We ran r2SCAN+rVV10 on a rearranged form of bare C54-TiSi2(001), after adsorbing 5.1 H per nm² (lateral cell area of 1.57 nm²) (remark: from a provisional projection) and found that its mean H-Si ICOHP (added H bonded to 1 Si and 1 Ti) is -4.33 eV, its mean H-Si bond order ICOBI (added H bonded to 1 Si and 1 Ti) is 0.57, its mean H-Ti ICOHP (added H bonded to 1 Si and 1 Ti) is -1.35 eV and its mean H-Ti bond order ICOBI (added H bonded to 1 Si and 1 Ti) is 0.22. We ran r2SCAN+rVV10 on 4H-SiC(0001), with one H on each top Si atom, after adsorbing 4.1 HCl per nm² (0.98 nm² cell) (remark: a rebuilt layer, which a real surface needn't reach; from a provisional projection; on the hexagonally stacked one of this polytype's two terraces) and found that its average ICOHP of the H-Si bonds for added H coordinated to 1 Si is -6.23 eV and its mean BO(H–Si) by ICOBI, added H bonded to 1 Si is 0.85. We ran r2SCAN+rVV10 on initially bare Si0.5Ge0.5(100), with buckled dimers (p(2×2)), after adsorbing 6.5 HCl per nm² (1.23 nm² cell) (remark: a rebuilt layer, which a real surface needn't reach; from a provisional projection; one random arrangement of the alloy) and found that its average ICOHP of the H-Si bonds for added H coordinated to 1 Si is -6.14 eV and its mean BO(H–Si) by ICOBI, added H bonded to 1 Si is 0.93. When initially bare NiSi(010), in the setting Pnma, whose b is the shortest axis, after adsorbing 7.1 H per nm² (1.13 nm² cell) is calculated with r2SCAN+rVV10 (remark: a rebuilt layer, which a real surface needn't reach; from a provisional projection; the starting surface has a lower form), the average ICOHP of the H-Si bonds for added H coordinated to 1 Si is -5.92 eV and the mean BO(H–Si) by ICOBI, added H bonded to 1 Si is 0.85. When bare 2×2-reconstructed Si(111) containing adatoms and rest atoms, following hydrogen adsorption to 1.3 × 10¹⁴ cm⁻² (lateral cell area of 1.53 nm²) is calculated with r2SCAN+rVV10 (remark: from a provisional projection), the average ICOHP of the H-Si bonds for added H coordinated to 1 Si is -5.96 eV and the mean BO(H–Si) by ICOBI, added H bonded to 1 Si is 0.94.